Calculated properties

Crystal	Space group	Case	Functional	Remark	Result
Al	Fm-3m	Mo-H pair (Mo on Al's site and interstitial H), 108-site supercell, 4.35 Å apart, sharing 1 host neighbour, H beside 4 Al	RPBE on rescaled r2SCAN geometries	not checked against measurements; may not be converged with the k-mesh	binding energy of the complex (positive if association is favoured) -0.020 eV
amorphous InGaZnO4 with a low mass density of 5.24 g cm⁻³	-	In atom (neighbours O at 2.02, 2.11, 2.11 and 2.19 Å; nearest metal Ga at 3.12 Å; 1.82 Å from the defect) at an O vacancy with one H 4.1 Å away (charge 0; as H on metal; the missing O was bonded to 2 In and 1 Zn; the metals nearest to the vacant site are In at 1.8 Å, In at 1.9 Å, Zn at 2.2 Å, Zn at 2.5 Å and In at 3.5 Å)	r2SCAN	a learned potential made the glass; this form is never the stable one in HSE06	atomic s spin population ρs in the PAW sphere 0.020 electrons; p-orbital spin population in the atom's PAW sphere 0.034 electrons; d-projected spin population within the atomic PAW sphere 0.011 electrons
(0001)-oriented wurtzite-phase ZnO, surface-hydroxylated to 5.6 bridging OH groups/nm²	-	Al atom (in C2H6Al; bonded to 2 C, and to 2 O of the surface) of reacted AlMe3 (split into C2H6Al (on O) and CH3 (on Zn)), surface coverage 0.92 nm⁻²	r2SCAN on r2SCAN+rVV10 geometries	the slab has an unscreened polarization field; other products may be lower	atoms-in-molecules (AIM) charge on Al in the ground state 2.38 e; Bader charge on Al in the core-hole state, including the charge of the hole 2.62 e; Bader electron gain ΔN of the adsorbate in response to core ionization (overestimates the transferred charge) 0.29
amorphous phase of In-Ga-Zn-O with 1:3:6 cation stoichiometry	-	O atom (of a hydroxyl; neighbours Zn at 2.05 Å (which has 4 O), Zn at 2.06 Å (4 O), Zn at 2.09 Å (4 O); H at 1.005 Å; 1.0 Å from the defect) at interstitial H (charge +1; as a hydroxyl; nearest metals Zn at 2.3 Å, Zn at 2.4 Å, Zn at 2.8 Å, Zn at 2.9 Å and In at 2.9 Å), 1 eV broadening, energies calibrated against the measured ZnO peak	r2SCAN with a full core hole	not checked against measurements; a learned potential made the glass	O K-edge absorption cross section at the 1st of 3 peaks 1.22 Mb; cross section at the 2nd of 3 maxima in the O K-edge NEXAFS 1.63 Mb; O K-edge absorption cross section at the 3rd of 3 peaks 0.45 Mb
hexagonal gallium mononitride	-	sulfur–vacancy complex (S_N–V_Ga), charge 0, spin 1, about C1 symmetry, nucleus: Ga with 4 N at 1.93 to 1.95 Å, 1.93 Å from the atom with the most spin	DD-PBE0 on HSE06 geometries	the isotropic part lacks core polarization	Fermi contact term for ⁶⁹Ga -50.3 MHz; ⁶⁹Ga anisotropic hyperfine parameter b (A∥ = a + 2b) 0.48 MHz
PH3 adsorbed on AlN(10-10), with one F on each top Al and one H on each top N	-	coverage 1.08 per nm², intact	r2SCAN+rVV10	-	smallest interatomic distance between non-bonded adsorbate P and surface H atoms 2.70 Å; maximum change in P–H bond length upon adsorption -0.005 Å
W	Pm-3n	A15 structure, in tension along [100], other stresses relaxed	RPBE	past the first instability in r2SCAN	tensile stress (true) at 15% extension 38.8 GPa; tensile stress (true) at 17.5% extension 40.9 GPa; tensile stress (true) at 20% extension 42.5 GPa; tensile stress (true) at 22.5% extension 43.5 GPa; tensile stress (true) at 25% extension 44.1 GPa; tensile stress (true) at 27.5% extension 44.5 GPa
monolayer SiSe (SnS type)	-	uniform polarization reversal at fixed lattice	HSE06 on r2SCAN+rVV10 geometries	not checked against measurements; not at this method's own saddle	FE switching barrier height 773.84 meV per 4-atom cell
amorphous In-Ga-Zn oxide (In:Ga:Zn = 1:4:1)	-	In atom (bonded to 5 O; 3.09 Å from the defect) at interstitial H (charge -1; as H on metal; nearest metals Ga at 1.6 Å, Zn at 1.8 Å, Ga at 2.8 Å, Ga at 2.9 Å and In at 3.1 Å)	r2SCAN	such values missed their lab check, which had only other elements; a learned potential made the glass; usually not the lowest form at this charge; includes a lasting rearrangement of the glass; the sign means little, as η is near 1	C_Q(¹¹⁵In) -130 MHz; ηQ 1
Al2SbAs	P-4m2	B on Sb's site, an ordered alloy	G0W0@r2SCAN + r2SCAN+rVV10 relaxation energies	not converged with the cell's size; spin-orbit coupling matters here, and is left out; not checked against measurements	(-/2-) double acceptor level above the valence band 0.67 eV
amorphous Ga-Zn-O with Ga:Zn = 2:1	-	O atom (bonded to 3 Ga; 2.80 Å from the defect) at an O vacancy (charge +2; the missing O was bonded to 2 Ga and 1 Zn; nearest metals Zn at 2.2 Å, Ga at 2.9 Å, Ga at 3.4 Å, Ga at 3.4 Å and Zn at 3.4 Å)	LAK on r2SCAN geometries	such values missed their lab check; a learned potential made the glass; includes a lasting rearrangement of the glass	¹⁷O C_Q 5.06 MHz
clean Cu(110) single-crystal surface	-	ordered monolayer of the phosphonic acid C6H7O3P (R-PO(OH)2 → RPO3H* + ½ H2, R = phenyl), 3.72 molecules per square nanometre, with 1 in the computational cell	BEEF-vdW on rev-vdW-DF2 geometries	not checked against measurements; a thicker slab binds a little more weakly	grafting energy per molecule from the vapour onto the ungrafted surface (favourable when negative) -1.73 eV
Fe(110) with an adatom	-	reaction Fe* + 2 HCl(g) + 2 PMe3(g) → FeCl2(PMe3)2(g) + H2(g) at the added Fe atom (originally bonded to 4 Fe), 1.44 nm² cell	rev-vdW-DF2//r2SCAN+rVV10	not checked against measurements	total reaction energy per atom removed -2.43 eV
Ge(001)-(2×1)-H surface	-	reaction SiH3CH3(g) + H* → SiH2CH3* + H2(g) (exchange with a surface group; the two bonds swap partners) at a surface Ge atom, surface supercell of 2.56 nm²	transition-state theory on RPBE//r2SCAN+rVV10	not checked against measurements	log₁₀ of the rate of crossing the barrier from the gas, per free site, in s⁻¹, at p = 1 Torr and T = 300 °C -19.5; log₁₀ of the rate of crossing the barrier from the gas, per free site, in s⁻¹, at p = 1 Torr and T = 400 °C -16.1; log₁₀ of the rate of crossing the barrier from the gas, per free site, in s⁻¹, at p = 1 Torr and T = 500 °C -13.7
hydroxylated (-111) surface of monoclinic HfO2 with 2.3 terminal and 2.3 bridging OH groups per nm²	-	Ti atom (in C6H14O2Ti; bonded to 2 O, and to 3 O of the surface) of the adsorbed product of the step O-H* + O-Ti(OiPr)3* → (O)2Ti(OiPr)2* + iPrOH (earlier: Ti(OiPr)4 binds at O-H and loses OiPr as iPrOH), surface coverage 0.76 nm⁻²	r2SCAN on r2SCAN+rVV10 geometries	the product may have lower forms	atoms-in-molecules (AIM) charge on Ti in the ground state 2.21 e; Bader charge on Ti in the core-hole state, including the charge of the hole 2.00 e; Bader electron gain ΔN of the adsorbate in response to core ionization (overestimates the transferred charge) 0.71
CH2CHCHCH2 adsorbate on Ni2Al3(10-11), Al-terminated	-	-	rev-vdW-DF2	this method missed its lab check	adsorption energy (negative values indicate binding) -2.57 eV; formation energy relative to CH4(g) and H2(g) 2.20 eV